crystal; space group; system; method; remark; result
diamond-cubic germanium; -; Rh_{Ge} center, net spin 1 μB at charge 0 and 0 μB at charge -1; DFT-r2SCAN; "a lower electronic state was found; such values missed their lab check"; Franck–Condon relaxation energy in charge state 0 after a vertical transition from charge state -1 0.21 eV
BHF2(a) → BF2(a) + H(a) on the Rh(111) facet; -; -; optB88-vdW//rev-vdW-DF2; "the same calculation in rev-vdW-DF2 missed its lab check; no saddle, as the path falls straight to the products; a reactant or product has no intact minimum"; E_a,app along the proposed path (gas-phase reactant as reference) -0.27 eV
gas-phase dissociative ionization e⁻ + Mo(OEt) → Mo + OEt⁺ (rearranged) + 2 e⁻; -; -; ωB97M-V//ωB97X-D3(BJ); not checked against measurements; 0 K thermochemical threshold energy 9.27 eV
wurtzite aluminum nitride; P63mc, hexagonal; platinum diffusing interstitially, path: the lowest for long-range travel within one plane, charge 0; DFT-r2SCAN; not checked against measurements; "energy barrier to migration with the cell volume changed hydrostatically by -1.5% 1.383 eV; energy barrier to migration with the cell volume changed hydrostatically by +1.5% 1.269 eV; migration barrier E_m (ε_biaxial = -2%, (001) plane) 1.274 eV; migration barrier E_m (ε_biaxial = +2%, (001) plane) 1.317 eV; migration energy at -1% strain under uniaxial stress along [100], most favorable orientation 1.349 eV; migration energy at +1% strain under uniaxial stress along [100], most favorable orientation 1.356 eV"
amorphous In-Ga-Zn oxide (In:Ga:Zn = 1:2:1); -; O atom (bonded to 1 In and 2 Ga at 1.86 to 2.15 Å), defect-free, quenched sample 4; HSE06 on r²SCAN geometries; "such values missed their lab check; a learned potential made the glass"; ¹⁷O quadrupole coupling constant (C_Q) 5.14 MHz
a-In–Ga–Zn–O with cation ratio In:Ga:Zn = 5:1:6; -; "O atom (bonded to 4 In; 3.18 Å from the defect) at an O vacancy (charge 0; the missing O was bonded to 2 In and 2 Zn; nearest metals In at 1.4 Å, Zn at 2.2 Å, Zn at 2.6 Å, Zn at 2.6 Å and In at 2.7 Å)"; LAK on r²SCAN geometries; "such values missed their lab check; a learned potential made the glass"; ¹⁷O quadrupole coupling constant (C_Q) 3.73 MHz
clean NiSi(010) surface (indexed in Pnma with b as the shortest axis); -; "F atom (in CF; bonded to C) of reacted CF2 (split into CF (on Ni and Si) and F (on Si)), coverage 0.89 per nm²"; PBEsol ΔSCF on r²SCAN+rVV10 geometries; "its lab check passed, but had no case like this; the thin slab distorts; the surface is metastable, as it has a lower form; other products may be lower"; binding energy E_b of the fluorine 1s level with respect to the Fermi energy after calibration to one experimental line 685.19 eV
amorphous In-Ga-Zn oxide (In:Ga:Zn = 2:2:1); -; mean spectrum of 8 random O atoms, defect-free, quenched sample 4, 1 eV broadening, energy scale calibrated to ZnO's measured peak; LAK with a full core hole on r²SCAN geometries; "not checked against measurements; a learned potential made the glass"; peak photoabsorption cross section in the single-peaked O K-edge spectrum 0.96 Mb
sinoite (disilicon dinitride oxide); -; Ta_{Si} center; DD-RSH-CAM; this charge state isn't settled; "d_min(Ta–O), q = +1 1.83 angstrom; off-centre displacement of the Ta atom at charge +1 0.12 angstrom; d_min(Ta–O), q = 0 1.86 angstrom; off-centre displacement of the Ta atom at charge 0 0.22 angstrom; d_min(Ta–O), q = -1 1.90 angstrom; off-centre displacement of the Ta atom at charge -1 0.30 angstrom"
gaseous HfPh(NMe2)3; -; -; PBE0-D3(BJ); -; "distance from the central Hf to the ligand C atom 2.244 angstrom; distance from the central Hf to the ligand N atom 2.018 angstrom; q(Hf) of the central atom, IAO 1.34 e; QTAIM atomic charge q(Hf) at the central atom 2.39 e"
benzaldehyde adsorbed on amorphous HfO2 with 6.7 OH per nm²; -; coverage 0.84 per nm², intact; r²SCAN+rVV10; one small patch, and a learned potential made the glass; "net Bader charge of the adsorbate 0.02 e; vacuum level shift upon adsorption -0.47 eV"
diamond cubic silicon; -; Zr_{i} center, charge +2, spin 1, about C3v symmetry, nucleus: Zr with 10 Si at 2.52 to 2.85 Å, part of the defect and with the most spin; DFT-HSE06; -; "atomic spin population (Voronoi partitioning) 0.686 electrons; s-projected spin magnetization within the atom's PAW sphere 0.041 electrons; d-orbital spin population in the atom's PAW sphere 0.415 electrons"
As-terminated GaAs(001) capped with Al2O3; -; "O atom (bonded to 2 Al at 1.69 to 1.72 Å with an angle of 122°; 3.7 Å into the amorphous Al2O3 from the interface) in a stack"; HSE06 ΔSCF; "atoms' shifts narrowly missed their lab check; one small model of the interface"; O 1s CLS vs. mean BE inside a-Al2O3 -1.76 eV
dipolar dissociation (DD) channel e⁻ + AlCl(NCO) → Cl⁻ + [Al(NCO)]⁺ + e⁻ (gas phase); -; -; CCSD(T)//ωB97X-D3(BJ); not checked against measurements; 0 K thermochemical threshold energy 8.63 eV
alpha-alumina; R-3c, rhombohedral; Mg_{Al} center; DFT-r2SCAN; -; "number of singly occupied orbitals in the 0 charge state 1; number of singly occupied orbitals in the -1 charge state 0.0"
wurtzite Al0.75Sc0.25N doped with 8.33% La on the cation sites; -; (0001) film at +1% biaxial strain, one quasi-random Al32Sc12La4N48 cell, single domain; DFT (LDA); not checked against measurements; "piezoelectric constant e33 2.80 C m⁻²; piezoelectric constant e31 -0.69 C m⁻²; piezoelectric constant e15 -0.40 C m⁻²; e31,f piezoelectric coefficient of a substrate-clamped film -2.40 C m⁻²"
bare Cu(111); -; "C atom (bonded to 2 H, N and C; one of 2 alike) of intact adsorbed ethylenediamine, coverage 1.14 per nm²"; RPBE ΔSCF on r²SCAN+rVV10 geometries; "not checked against measurements; the hole is probably overscreened in this small cell"; core-level C 1s binding-energy shift (relative to C bonded to 2 H, N and C in gaseous ethylenediamine, after adding the adsorbate-free surface's work function) 0.02 eV
zincite (zinc oxide); -; S_{O} center, neutral; DFT-HSE06; -; "d_S–Zn (3 nearest Zn) 2.23 angstrom; S–Zn bond-stretching force constant (3 nearest Zn neighbours) 7.5 eV/Å²; d(S–Zn) for the 4th nearest Zn atom 2.26 angstrom; spring constant along the line from sulfur to the 4th closest zinc atom 6.4 eV/Å²"
O impurity at the coincidence-matched Rh(111)/bilayer-graphene heterointerface; -; one solute atom per 0.81 nm², matched at 13:16 surface cells, rotated by 13.9°, graphene strained by -1.6% and -1.6%; RPBE+D4; "the same calculation in r2SCAN missed its lab check; an idealized interface, with no sites tried inside the graphene"; Rice-Wang change in cleavage work per impurity atom (negative when embrittling), impurity left on the Rh side of the cleaved interface -0.45 eV
Al-rich antiphase boundary on (1 0 0) with displacement vector 1/2[1 -1 0] in L12 Al3Sc; -; -; DFT-r2SCAN; not checked against measurements; APB energy, Al-rich limit (μ_Al of elemental Al) 0.374 J m-2
hydroxylated monoclinic ZrO2(-111) surface (4.5 bridging OH/nm²); -; "O atom (in C7H12HfNO; bonded to H and Hf, and to Zr of the surface; accepting an H bond from O) of the adsorbed product of the step O-Hf(C5H5)(NMe2)2* + H2O → O-Hf(C5H5)(NMe2)(OH)* + HNMe2 (earlier: HfCp(NMe2)3 binds at O-H and loses NMe2 as HNMe2), coverage 0.75 per nm²"; r²SCAN ΔSCF on r²SCAN+rVV10 geometries; "not checked against measurements; the product may have lower forms"; "E_B(O 1s) − E_B(O 1s of O bonded to 2 H in gas-phase H2O) -3.17 eV; O 1s XPS shift due to initial-state effects, relative to O with 2 bonded H neighbors in H2O vapor 0.26 eV; final-state effect on the O 1s core-electron binding energy shift from O bonded to 2 H in gaseous H2O -3.43 eV"
Ta(CH3O)2(ads) on TaSi2(10-12) with Si termination; -; -; RPBE//rev-vdW-DF2; the same calculation in rev-vdW-DF2 missed its lab check; formation energy taking Ta(s), CH4(g), H2O(g) and H2(g) as the reference states 0.60 eV
bcc Mo Σ17 (1 -5 5)/(-7 -1 1) asymmetric grain boundary (61.9°) with interstitial O; -; site ranked 2 of 60 from the most stable by a learned potential, 0.71 solute atoms per nm²; RPBE; not checked against measurements; ΔE_seg (reference: solute at its most stable site in bulk Mo, negative = favourable) -2.30 eV
BCl3/Co(0001), clean surface; -; coverage 1.19 per nm², intact; r²SCAN+rVV10; at best metastable, as a reacted form is lower in r2SCAN+rVV10; "net Bader charge of the adsorbate -0.72 e; ΔΦ_ads -0.25 eV; magnitude of the net Hirshfeld spin moment on the adsorbate 0.02 μ_B"